Simulation summary

Compound	System	Functional	Result	observed
chalcopyrite zinc tin arsenide	Sn-site Ti (Ti_Sn), 1 in 8	PBE0-1/3+SOC	calculated largest gap near E_F 2.153 eV; calculated energy separation between the highest filled and lowest empty states 2.153 eV	undoped ZnSnAs2 (I-42d): band gap 0.73 eV
Ti4Ir3	(10-10) surface slab, about 13 Å thick, with Nb for the outermost Ti	DFT-PBEsol	work function Φ 3.9 eV	-